Calculated properties

We ran DFT-HSE06 on a vanadium dopant on a titanium site (next to 5 C and 1 N) in CHfNTi (space group #99) (substituted fraction x = 1/12) and found that its density of states within about 0.4 eV of the Fermi level is 0.229 states/eV per atom.
When Ag5Ga4(1 1 0) surface (space group #139) (7.0 Å thin film) is calculated with DFT-PBEsol, the work function is 4.47 eV.
When Au3Cu(11-20) surface (space group #166) (8.5 Å thin film) is calculated with DFT-PBEsol, the work function is 5.01 eV.
We ran DFT-HSE06 on Sn2V(0001) surface (space group #181) (9.7 Å thin film) (remark: doubtful: it includes the strain energy of another functional's geometry) and found that its surface energy is 0.40 J/m2.
When a (0 0 1) slab of NpB12 (neptunium dodecaboride) (space group #225) (7.4 Å thin film) is calculated with DFT (LDA), the density of states within about 0.2 eV of the Fermi level is 0.653 states/eV per atom, the spin polarisation near the Fermi level is 34.11 % and the largest spin moment on one atom is 2.491 μB.
When Al2As2InSb(1 0 0) surface (space group #119) (6.3 Å thin film) is calculated with DFT-HSE06, the surface energy is 0.68 J/m2.
In the lab, LuVO4 (I41/amd) shows a band gap of 3.8 eV (single crystal). We ran DD-r2SCANH on zircon lutetium vanadate and found that its theoretical widest gap near the Fermi level is 5.606 eV and its theoretical gap between filled and empty levels is 5.606 eV.
When AsHLi2Sr(1 0 0) surface (space group #63) (6.3 Å thin film) is calculated with DFT-HSE06, the theoretical smallest direct gap is 2.002 eV.
We ran DFT-r2SCAN on a neutral vacant phosphorus site (Va_P) in Al2As3In4P3 (space group #146) (24-atom supercell, referenced to the pure elements) and found that its formation energy is 3.46 eV.
We ran r2SCAN+rVV10 on a (1 1 0) slab of GaVO4 (gallium orthovanadate) (space group #63) (13.8 Å thin film) and found that its electron affinity is 3.86 eV.
When Au2Ba2OSr2 (space group #139) is calculated with DFT-r2SCAN, the volume is 31.8 Å³/atom.
When the (010) surface of Pd6Cu5Ge (space group Cmmm) (6.3 Å film) is calculated with BEEF-vdW (remark: doubtful), the density of states within about 0.2 eV of the Fermi level is 0.403 states/eV per atom.
In the lab, Si0.8C0.2 (alloy, amorphous) shows a band gap of 2.0 eV (film, plasma-deposited from SiH4 and C2H4). We ran DFT-HSE06 on the (11-20) surface of Si4C (space group R-3m) (7.0 Å film) and found that its theoretical band gap is 0.00 eV.
When an osmium dopant on a ruthenium site (Os_Ru) (site 1 of 3) in FeRu5Sc6 (space group #12) (substituted fraction x = 1/10) is calculated with DFT-PBEsol, the substitution energy is 0.38 eV.
When a titanium dopant on a tantalum site (Ti_Ta) (site 3 of 3) in N3NbTa5 (space group #146) (substituted fraction x = 1/20) is calculated with r2SCAN+SOC (remark: doubtful: it includes the strain energy of another functional's geometry), the substitution energy is -1.15 eV.
When a (1 1 0) slab of TaO2 (tantalum(IV) oxide) (space group #88) (3.4 Å thin film) is calculated with DFT-PBEsol, the work function is 5.37 eV.